First-principles data

formula & symmetry & system & functional & remark & result \\
\hline
rhombohedral indium vanadium oxide In₃VO₇ & R3m, rhombohedral & +2% equibiaxial strain in (0001) & HSE06 & - & calculated bandgap 4.16 eV \\
monoclinic lead tin oxide PbSnO₃ & C2/m, monoclinic & under an applied pressure of 6 GPa & PBEsol & - & enthalpy with the Fd-3m phase taken as zero -84.29 meV per atom \\
Au & Fm-3m & +1.2% uniaxial strain along [110] & LDA & - & electronic density of states near the Fermi level (within about 0.2 eV) 0.282 states/eV per atom; mean Fermi velocity ⟨vF⟩ 13.46 10⁵ m/s \\
monoclinic Ag₄Ba₂SrCaBi₄ & C2/m, monoclinic & - & PBEsol+D3 & - & electronic density of states near the Fermi level (within about 0.4 eV) 0.104 states/eV per atom \\
tetragonal Mn-Pt-Cu compound MnPtCu₂ & P4/mmm, tetragonal & - & LDA & - & frequency of the lowest Γ-point optical mode (negative values denote imaginary frequencies) 139.8 1/cm \\
Sc2In2GaN5 & R-3m & - & optB88-vdW & - & enthalpy of formation -0.83 eV per atom \\
tetragonal Ni-Cu compound Ni₄Cu₃ & I4/mmm, tetragonal & in the unit cell of Zn₄Cu₃ & HSE12s & doubtful: it relaxed to a cell whose proportions differ from the given one's by over 8% & calculated bandgap 0.00 eV \\
tetragonal Ca-In-Pb compound CaIn₂Pb & P4/mmm, tetragonal & - & r²SCAN & - & bulk modulus B0 43 GPa \\